Calculated properties

We ran SOGGA11 on MnPt7 (space group I4/mmm) and found that its theoretical bandgap is 0.00 eV.
When rhombohedral Hf4Ru2NiGa (space group R-3m) is calculated with GGA-PBEsol, the theoretical bandgap is 0.00 eV.
We ran SG4 on monoclinic Co2Ni2CuAl5 (space group P2/m) and found that its theoretical bandgap is 0.00 eV.
We ran HSE06@PBE on LaCN2Cl (space group P21/m) (-3.6% biaxial strain in the (001) plane) and found that its theoretical bandgap is 4.93 eV.